Computed values

According to rev-vdW-DF2, SiH3N(CH3)2(a) → N(CH3)2(a) + SiH3(a) on Si-terminated Mo3Si(110) with 3.7 adsorbed PF3 per nm² (supercell area of 1.35 nm²) has a N-Si bond length in the transition state (breaking bond) of 3.12 Å, a TS imaginary mode frequency with a frozen slab (absolute value) of 130 cm⁻¹, a net QTAIM charge on the adsorbate in the transition state of -0.65 e and a ZPE difference between transition state and initial state of -0.07 eV.